Computed values

1. a single Bi adatom at an A step (with a square microfacet) of Pt(111): transition-state theory on RPBE with PBEsol's prefactor (remark: the same calculation in r2SCAN+rVV10 missed its lab check on barriers; the prefactor is assumed, and may be tenfold off) push-out rate per path for descending the step at 25 °C 1700 s⁻¹, push-out rate per path for descending the step at 100 °C 110000 s⁻¹, push-out rate per path for descending the step at 250 °C 1.2e+07 s⁻¹, push-out rate per path for descending the step at 400 °C 1.7e+08 s⁻¹
2. a single Cr adatom at an A step (with a square microfacet) of Rh(111): transition-state theory on r2SCAN+rVV10 with PBEsol's prefactor (remark: this method missed its lab check on barriers; the slab's magnetism may be an artefact; the prefactor is assumed, and may be tenfold off) push-out rate per path for descending the step at 25 °C 2400 s⁻¹, push-out rate per path for descending the step at 100 °C 160000 s⁻¹, push-out rate per path for descending the step at 250 °C 2e+07 s⁻¹, push-out rate per path for descending the step at 400 °C 2.9e+08 s⁻¹
3. isolated Cu adatom at the A-type step (square microfacet) of Pd(111): transition-state theory on RPBE with PBEsol's prefactor (remark: the same calculation in r2SCAN+rVV10 missed its lab check on barriers; the slab's magnetism may be an artefact; the prefactor is assumed, and may be tenfold off) push-out rate per path for descending the step at 25 °C 190000 s⁻¹, push-out rate per path for descending the step at 100 °C 4.9e+06 s⁻¹, push-out rate per path for descending the step at 250 °C 2.1e+08 s⁻¹, push-out rate per path for descending the step at 400 °C 1.6e+09 s⁻¹
4. a single Fe adatom at a close-packed step of Ag(100): transition-state theory on RPBE with r2SCAN+rVV10's prefactor (remark: the same calculation in r2SCAN+rVV10 missed its lab check on barriers; the adatom is metastable, as it's lower once it enters or rearranges the surface; the prefactor is assumed, and may be tenfold off; only a scale, as the barrier is under 3 kT) push-out rate per path for descending the step at 400 °C 2.2e+11 s⁻¹